Simulation summary

Within DFT-PBE, Ni2PdCl6 (P21/m) is found to have a formation energy from the elements of -0.57 eV per atom. BaSi2O2N2 (Cmc2_1) was studied in DFT-PBE, where its formation energy from the elements equals -2.03 eV per atom.